Calculated properties

Compound; Case; Method; Remark; Lowest segregation energy relative to the same kind of site in bulk TiSi2 (negative if bound) [eV]
Ti substituting for Si at the (113) twin boundary in C54 TiSi2; 1.4 solute atoms per nm², with a the shortest axis and c the longest; RPBE; not checked against measurements; -1.69